Calculated properties

Formula; Symmetry; Functional; Result
monoclinic Ba3Ag2S4; C2/m; r2SCAN+rVV10; "rms displacement along one axis at 298 K (Ag) 0.144 Å; rms displacement along one axis at 298 K (Ba) 0.103 Å; rms displacement along one axis at 298 K (S) 0.104 Å"
hexagonal Lu3(SeO3)4F; P6_3; r²SCAN; "rms displacement along one axis at 298 K (Lu) 0.086 Å; rms displacement along one axis at 298 K (Se) 0.089 Å; rms displacement along one axis at 298 K (O) 0.113 Å; rms displacement along one axis at 298 K (F) 0.101 Å"